First-principles data

Compound  Space group  Case  Functional  Remark  Result
zinc-blende GaAs  F-43m  C on As's site next to S on As's site, charge 0, Cs symmetry  r2SCAN  -  average distance between the defect C and its 4 neighbouring Ga atoms in a supercell of 64 lattice sites sampled at a single k-point 2.054 Å; average distance between the defect S and its 3 neighbouring Ga atoms in a supercell of 64 lattice sites sampled at a single k-point 2.463 Å; net integrated spin magnetization 0 μB
aqueous conversion of [Bi(C4H5O6)(H2O)7]²⁺ (square antiprismatic, singlet, ligand bound by 1 carboxyl O, protonated at alcohol O ×2 and carboxyl O) to [Bi(C4H5O6)(H2O)5]²⁺ (pentagonal bipyramidal, singlet, ligand bound by 1 alcohol OH and 1 carboxyl O, protonated at alcohol O, carboxyl O and coordinated alcohol O)  -  balanced by liquid water; ligand, in any protonation state: L-tartrate  ωB97M-V/SMD//B3LYP-D4 with no outer waters  not checked against measurements  ΔG°(25 °C) 8.2 kJ/mol
clean (110)-oriented AlSb surface  -  reaction Si2H6(g) → SiH3* + SiH3* (dissociative adsorption; SiH3 goes to the Sb atom and SiH3 to the Al atom) at two bonded surface atoms (bare Al and bare Sb), 1.61 nm² supercell  rev-vdW-DF2//r2SCAN+rVV10  not checked against measurements  reactant adsorption energy (negative if bound) -0.60 eV; ΔE_rxn from the separated reactants to the product -0.78 eV
monoclinic HfO₂  P2₁/c, No. 14  Ca–S complex (Ca_Hf–S_O), charge -1, spin 1/2, on the O site with 3 Hf at a mean 2.08 Å, about C1 symmetry, nucleus: Hf with 7 O at 2.05 to 2.25 Å and 1 S at 2.75 Å, 2.75 Å from the atom with the most spin  HSE06  this charge is never the stable one; the isotropic part lacks core polarization  isotropic component of the ¹⁷⁷Hf hyperfine tensor -11.1 MHz; axial part (A∥ − A_iso)/2 of the ¹⁷⁷Hf hyperfine tensor 0.32 MHz
amorphous multicomponent oxide with In, Ga and Zn cations in a mole ratio of 2:1:2  -  In atom (bonded to 5 O at 2.08 to 2.22 Å), pristine, quenched model 5  HSE06 on r2SCAN geometries  such values missed their lab check, which had only other elements; a learned potential made the glass  QCC C_Q for In-115 182 MHz
gaseous SiF3  -  name: silicon trifluoride  binary-encounter-Bethe (BEB) theory on G0W0 levels//ωB97X-D3(BJ)  not checked against measurements  E(σ_max) for electron-impact ionization 108 eV
(101) face of alpha-cristobalite SiO₂ carrying 4.9 hydroxyls per square nanometre as single silanols  -  C atom (in C6H17N2OZr; bonded to 3 H and N; C-N 1.44 Å) of the adsorbed product of the step O-Zr(NEtMe)3* + H2O → O-Zr(NEtMe)2(OH)* + HNEtMe (earlier: Zr(NEtMe)4 binds at O-H and loses NEtMe as HNEtMe), θ = 0.61 nm⁻²  r2SCAN ΔSCF on r2SCAN+rVV10 geometries  not checked against measurements; the product may have lower forms  ΔEB(C 1s) referenced to the mean of 4 C atoms bonded to 3 H and N in gas-phase TEMAZ -0.09 eV; initial-state part of the C 1s shift (relative to C bonded to 3 H and N in gaseous Zr(NEtMe)4, a mean over 4 such atoms) 0.23 eV; final-state (screening) part of the C 1s shift (relative to C bonded to 3 H and N in gaseous Zr(NEtMe)4, a mean over 4 such atoms) -0.32 eV
SnCl₄ + SiCl₃ → SnCl₃ + SiCl₄ (abstraction, gas phase)  -  -  ωB97M-V//ωB97X-D3(BJ)  -  molar reaction enthalpy ΔrH at T = 298 K -117.4 kJ/mol; reaction Gibbs free energy (T = 100 °C, p = 1 bar) -116.0 kJ/mol; reaction Gibbs free energy (T = 200 °C, p = 1 bar) -115.7 kJ/mol; reaction Gibbs free energy (T = 300 °C, p = 1 bar) -115.5 kJ/mol; reaction Gibbs free energy (T = 400 °C, p = 1 bar) -115.2 kJ/mol
Al(dmap)Cl2 adsorbed on Al/Cu-terminated η2-CuAl(001) (axes b < c < a)  -  dmap: 1-dimethylamino-2-propoxide  rev-vdW-DF2  this method missed its lab check on binding energies  harmonic-oscillator adsorption free energy at 10 Pa, 200 °C -0.55 eV; harmonic-oscillator adsorption free energy at 10 Pa, 300 °C -0.26 eV; harmonic-oscillator adsorption free energy at 10 Pa, 400 °C 0.03 eV
ordered PbZr₀.₅Ti₀.₅O₃  R3m, No. 160  Be incorporated on the Zr sublattice  r2SCAN  -  distance between Be and its nearest neighbor O in the -2 charge state 1.55 Å; Be off-site displacement, q = -2 0.94 Å
amorphous TiSi2O6  -  one CO molecule, at one cell's bottleneck, in a ring of 3 Ti, 4 Si and 7 O atoms, centred 2.13 Å from the nearest atom of the undisturbed glass, closest contact C to O 2.46 Å  rev-vdW-DF2 on r2SCAN+rVV10 geometries  not checked against measurements; a learned potential made the glass; counted from a lower form of the glass  diffusion energy barrier ΔE_diff (top of the easiest pathway through the glass, with the lowest-energy site as zero) 1.60 eV
Mg/Si co-substituted wurtzite Al₀.₆₇Sc₀.₃₃N with cation-site fractions of 2.08% Mg and 2.08% Si  -  relaxed lattice parameters and positions (zero stress), one Al₃₀Sc₁₆SiMgN₄₈ SQS, no configurational averaging  r2SCAN+rVV10  this method missed its lab check  optical dielectric constant normal to the c-axis 4.96; high-frequency dielectric constant parallel to the c axis 5.22
am-Ga₂O₃  -  O atom (bonded to 3 Ga; 2.75 Å from the defect) at an O vacancy holding two H (charge +2; as one H on metal and a hydroxyl; the missing O was bonded to 3 Ga; nearest metals Ga at 1.8 Å, Ga at 1.9 Å, Ga at 2.3 Å, Ga at 3.0 Å and Ga at 3.7 Å)  LAK on r2SCAN geometries  such values missed their lab check; a learned potential made the glass  ¹⁷O quadrupole coupling constant (C_Q) 4.52 MHz
bixbyite In₂O₃  -  Si–Zn complex (Si_In–Zn_In), charge +1, spin 1/2, on the In site with 6 O at a mean 2.19 Å and the In site with 6 O at a mean 2.19 Å, about C1 symmetry, nucleus: Zn with 5 O at 2.03 to 2.21 Å, part of the defect, 4.54 Å from the atom with the most spin  DD-PBE0 on HSE06 geometries  a lower, rearranged state exists; the isotropic part lacks core polarization  ⁶⁷Zn isotropic hyperfine interaction A_iso -0.67 MHz; Zn-67 anisotropic HFCC A_dip (A∥ = A_iso + 2A_dip) 0.11 MHz
polar o-ZrO₂ with 12.5% of the cations replaced by Ce  -  Zr₂₈Ce₄O₆₄ SQS supercell, one configuration, matched to the polar phase's (111) plane at -2% biaxial strain, own lowest-energy orientation  PBEsol  not checked against measurements  energy difference from the polar Pca2_1 film, E − E_film(Pca2_1) -0.4 meV per formula unit
tetragonal (P42/nmc) Hf₀.₅Zr₀.₅O₂ co-doped with 6.25 at.% Ge and 6.25 at.% Ce (cation basis)  -  relaxed lattice parameters and positions (zero stress), one Hf₁₄Zr₁₄Ge₂Ce₂O₆₄ SQS, no configurational averaging  PBEsol  the same calculation in r2SCAN+rVV10 missed its lab check; functionals disagree widely  average low-frequency dielectric constant at constant strain 34.3; smallest principal component of the clamped static dielectric tensor 30.9; second-largest principal static permittivity at constant strain 31.7; largest principal static εr at constant strain 40.2
Au  Fm3̄m, No. 225  under uniaxial tension along [111], all other stress components relaxed  PBEsol  past the first instability in r2SCAN  true stress at 5% elongation 4.77 GPa
amorphous In-Zn-O with In:Zn = 5:1  -  O atom (of a hydroxyl; neighbours In at 2.18 Å (which has 6 O), In at 2.19 Å (5 O), In at 2.32 Å (6 O); H at 0.983 Å; 0.98 Å from the defect) at interstitial H (charge +1; as a hydroxyl; nearest metals Zn at 2.3 Å, In at 2.4 Å, In at 2.4 Å, In at 2.6 Å and In at 3.7 Å)  r2SCAN ΔSCF  a learned potential made the glass; without the cell's charged background, about 0.2 eV higher per unit of positive charge  O 1s core-level shift (CLS) from the mean O binding energy in the pristine film 1.61 eV
a shorted capacitor of polar (Pca21) ZrO2 (111) between Co(0001) electrodes  -  6 cation planes thick, hcp Co strained to fit the film, abrupt single-domain model, polarization counted from cubic fluorite, at the interface that the polarization points toward  r2SCAN+rVV10  not checked against measurements; an electrode reconstructed  interfacial O–Co contact density (O in the film, Co in the electrode) 10.9 per nm²; shortest distance from a film oxygen atom to an electrode cobalt atom 2.02 Å; avg. contact length, film O to electrode Co 2.07 Å; interfacial Zr–Co contact density (Zr in the film, Co in the electrode) 35.0 per nm²; shortest distance from a film zirconium atom to an electrode cobalt atom 2.79 Å; avg. contact length, film Zr to electrode Co 3.17 Å
N vacancy near the Si₃N₄/GaN interface, polar faces of GaN  -  2.2 Å deep in a-Si₃N₄ on N-face GaN (0001̄), interface 2, 3 Si neighbours  HISS  one site in one model; not converged with the cell's size; the same calculation in HSE06 missed its lab check  ε(+1/0) − E_VBM, GaN 3.83 eV
amorphous In-Zn-O with In:Zn = 1:3  -  O atom (bonded to 1 In and 2 Zn; 1.99 Å from the defect) at interstitial H (charge -1; as a hydroxyl; nearest metals Zn at 2.4 Å, Zn at 2.9 Å, In at 2.9 Å, Zn at 2.9 Å and In at 3.0 Å)  r2SCAN  not checked against measurements; a learned potential made the glass; it may ionize in a larger cell; metals trap two of the electrons, and in HSE06 such forms are almost never as stable as charge +1; includes a lasting rearrangement of the glass; without the cell's charged background, about 0.2 eV higher per unit of positive charge; with the core hole its sign may differ  O 1s binding energy shift in the initial-state approximation, relative to the O mean in the pristine film 0.09 eV; ΔEB(O 1s, initial state) with respect to the same site in the defect-free cell 0.27 eV
the reaction Si2Cl6* → 2 SiCl3* on Si-terminated IrSi(011) (axes b < a < c) precovered with 3.8 PF3 per nm²  -  1.57 nm² cell  r2SCAN+rVV10//rev-vdW-DF2  the same calculation in rev-vdW-DF2 missed its lab check on clean surfaces' barriers; only an estimate, as no saddle converged  ETS − EIS, with the adsorbed reactant as initial state 2.30 eV; transition-state level on the energy profile, with the gas-phase reactant as zero 1.68 eV
a-Al₂O₃ with F coverage of 7.2 nm⁻²  -  C atom (bonded to 2 C and F; one of 2 alike) of intact adsorbed hexafluorobutadiene, θ = 0.90 nm⁻²  PBEsol ΔSCF on r2SCAN+rVV10 geometries  not checked against measurements; one small patch, and a learned potential made the glass; the surface is metastable, as it has a lower form  C 1s XPS binding-energy shift vs. the C with 2 C and F neighbors in gas-phase C₄F₆ 0.14 eV
amorphous Ga-Zn oxide (Ga:Zn = 2:1)  -  Zn atom (neighbours O at 1.99, 2.02 and 2.04 Å; H at 1.71 Å; nearest metal Zn at 2.90 Å; 1.71 Å from the defect) at an O vacancy with one H 3.0 Å away (charge 0; as H on metal; the missing O was bonded to 2 Ga and 2 Zn; the metals nearest to the vacant site are Ga at 1.9 Å, Zn at 2.1 Å, Ga at 2.1 Å, Zn at 3.2 Å and Ga at 3.2 Å)  r2SCAN  a learned potential made the glass; this form is never the stable one in HSE06  s-projected atomic spin population (PAW sphere) 0.010 electrons; on-site p spin magnetisation within the PAW radius 0.012 electrons; on-site d spin population (PAW sphere) 0.005 electrons
GaP(110) (clean surface)  -  etch step *PH2 + *PH → *P + PH3(g) (PH3 forming from PH2 and a neighbouring PH; once the site has reacted with 3 HBr), cell area 1.25 nm²  RPBE//r2SCAN+rVV10  not checked against measurements; a better way to the gas may need less; the initial surface may have a lower form  overall activation energy (maximum energy rise from any state to any later state, desorption included) 1.83 eV
amorphous multicomponent oxide with In, Ga and Zn cations in a mole ratio of 1:1:4  -  O atom (bonded to 4 Zn; 2.58 Å from the defect) at an O vacancy with one H 3.4 Å away (charge -1; as H on metal; the missing O was bonded to 1 Ga and 2 Zn; the metals nearest to the vacant site are Zn at 1.6 Å, Zn at 1.7 Å, Zn at 2.1 Å, Zn at 2.2 Å and Zn at 3.3 Å)  HSE06 on r2SCAN geometries  such values missed their lab check; a learned potential made the glass; it may ionize in a larger cell; metals trap two of the electrons, and in HSE06 such forms are almost never as stable as charge +1; includes a lasting rearrangement of the glass  ¹⁷O quadrupole coupling constant (C_Q) -2.64 MHz
second intermediate in the NH₂O⁻-mediated aqueous cleavage of the Si-Si bond of the silicon model cluster SiH₂F-SiH₃  -  3 further explicit waters, etchant at 1 mol/L, associative path; at this point: adduct  ωB97M-V/SMD//B3LYP-D4  -  bond order (Wiberg) of the Si–Si linkage to the departing fragment 0.81; IAO atomic charge at the Si centre 1.03 e; IAO charge q(Si) of the leaving atom 0.17 e
SiHCl₂ adsorbate on Si-terminated NbSi₂(101̄2) bearing 9.1 Cl atoms nm⁻²  -  supercell area of 1.53 nm²  rev-vdW-DF2  this method missed its lab check on clean surfaces; the surface itself rearranges; the layer rearranges into a higher form than its reference, and a lower one may exist; the layer has a lower arrangement that the search missed; the search may have missed a lower arrangement of the layer; may include a further rebuilding of the surface  formation energy referenced to gas-phase HCl, SiH₄ and H₂ -1.66 eV
Si₀.₅Ge₀.₅(100)-p(2×2) (clean, asymmetric-dimer model)  -  F atom (in F5W; bonded to W, and to Si of the surface) of reacted WF6 (split into F5W (on Ge and Si) and F (on Si)), θ = 0.82 nm⁻²  HSE06 ΔSCF on r2SCAN+rVV10 geometries  not checked against measurements; one random arrangement of the alloy; other products may be lower; less sure, as electrons probably drifted into a level that the hole pulls down  F 1s XPS chemical shift referenced to the F atom bonded to W in the free WF₆ molecule -2.55 eV
YAl₃N₄  Cm, No. 8  Rh incorporated on the Y sublattice, atomically ordered alloy  HSE06  less sure for a partly filled d or f shell; the host's gap may be too narrow  (+/2+) defect level above the top of the valence band 0.80 eV; (+/2+) defect level below the bottom of the conduction band 2.93 eV; (0/+) defect level above the top of the valence band 1.71 eV; donor ionization energy (0/+) 2.02 eV; acceptor ionization energy (−/0) 2.38 eV; (−/0) defect level below the bottom of the conduction band 1.35 eV
hexagonal La₂O₃  -  N–Y complex (N_O–Y_La), charge 0, spin 1/2, on the O site with 6 La at a mean 2.73 Å, about Cs symmetry, nucleus: La with 6 O at 2.36 to 2.72 Å and 1 N at 2.71 Å, 2.71 Å from the atom with the most spin, mean of 2 alike  PBEsol on HSE06 geometries  -  spin density integrated over the atom's Voronoi cell 0.013 electrons
amorphous multicomponent oxide with In, Ga and Zn cations in a mole ratio of 2:1:1  -  Ga atom (bonded to 4 O at 1.81 to 1.89 Å), pristine, quenched model 8  HSE06 on r2SCAN geometries  such values missed their lab check; a learned potential made the glass  C_Q(⁷¹Ga) -26.8 MHz